Simulation summary

ZrTaSiGe (Pmmm, orthorhombic)
functional: MACE-MPA-0 (machine-learned potential)
bulk elastic modulus: 147 GPa